With PBEsol on HSE06 geometries, we obtain for La on Hf's site next to Y on Hf's site in HfO2 in Pca21 (charge -1, spin 1/2, about C1 symmetry, nucleus: Hf with 7 O at 2.04 to 2.23 Å, 3.02 Å from the atom with the most spin) (remark: this charge is never the stable one; the electron may be partly the host's own; the isotropic part lacks core polarization) a ¹⁷⁷Hf isotropic hyperfine parameter a_iso of -5.99 MHz and an axial part (A∥ − A_iso)/2 of the ¹⁷⁷Hf hyperfine tensor of -0.23 MHz.